| formula | space group | system | method | remark | mean electron effective mass [m_e] | lab value |
|---|---|---|---|---|---|---|
| PbGeSi2O8 | P3m1 | - | PBEsol | - | 0.64 | - |
| WMo3SeTe7 | P3m1 | - | rev-vdW-DF2 | - | 0.47 | - |
| ordered Ga0.2Al0.8P | Imm2 | -1% uniaxial strain along [010] | LDA | doubtful | 0.32 | - |
| Cd3Zn2S3Se2 | R3m | - | PBEsol | - | 0.10 | - |
| BAl5P6 | Cm | - | PBE | - | 0.40 | - |
| nickel(II) oxide | R-3m | +1% uniaxial strain along [11-20] | PBEsol | doubtful | 0.92 | - |
| Hf2TiO6 | P-3m1 | - | PBEsol | - | 1.85 | - |
| ordered Ge0.5Si2.5N4 | Pm | -1% uniaxial strain along [010] | GFN1-xTB (tight binding) | - | 0.89 | - |
| SrFI | P63/mmc | - | GLLB-SC | - | 0.47 | - |
| double perovskite strontium magnesium tungstate | I4/m | -0.8% uniaxial strain along [001] | PBEsol | - | 1.14 | - |
| Ga3PAs2 | Cm | -1.2% uniaxial strain along [001] | PBE+D3(BJ) | - | 0.06 | - |
| Mg2SnSiP4 | C2 | - | PBE | - | 0.37 | - |
| NaBiSn2O6 | P4mm | at 4.5 GPa | GLLB-SC | - | 0.35 | - |
| KNa2SbBr6 | P4/m | - | PBE | - | 0.19 | - |
| lead sesquioxide | P21/c | +1.2% uniaxial strain along [100] | PBE | doubtful | 1.60 | - |
| Ca2HfPbO6 | P4/mmm | - | PBEsol | - | 0.23 | - |
| 2H-PbI2 | P-3m1 | -3.6% biaxial strain in the (0001) plane, other dimensions held | MS2 | - | 0.32 | - |
| Sn3Pb5Se7Te | Pm | - | TASK | doubtful | 0.21 | - |
| SnGeBi4S8 | - | sheet | LDA | - | 0.15 | - |
| ZnInAlO4 | Imma | -4.5% uniaxial strain along [010] | PBEsol | - | 0.26 | - |
| BaSrPb2O6 | Imm2 | - | PBEsol | - | 0.47 | - |
| Ge4S2SeTe | Cm | +1.5% uniaxial strain along [001] | RPBE | doubtful: it relaxed to a cell whose proportions differ from the given one's by over 8% | 0.29 | - |
| Sc6InN7 | Immm | +6.75% shear strain between [100] and [001] | LDA | doubtful: the gap is so narrow that the bands may be inverted | 0.24 | - |
| Ge2HfN4 | Pm | - | PBEsol | - | 0.29 | - |
| chalcopyrite ZGP | - | +0.5% uniaxial strain along [001] | r2SCAN+D3(BJ) | - | 0.36 | - |
| SnSi5C6 | P3m1 | -2% uniaxial strain along [1-100] | GFN1-xTB (tight binding) | - | 0.71 | - |
| Cd2Zn2S3Se | P3m1 | - | r2SCAN | - | 0.16 | - |
| TiSi2O6 | C222 | - | PBEsol | doubtful | 3.16 | - |
| Cs2CuScCl6 | P-3m1 | -1.5% biaxial strain in the (11-20) plane | PBEsol | - | 1.42 | - |
| TaNbO5 | Pm | +3% uniaxial strain along [001] | vdW-DF-cx | - | 0.79 | - |
| Sc5InN6 | Cmmm | - | optB88-vdW | - | 0.29 | - |
| cubic BTO | Pm-3m | - | PBE | - | 0.60 | BaTiO3 (P4mm): electron mass 6.5 m_e (n-type) |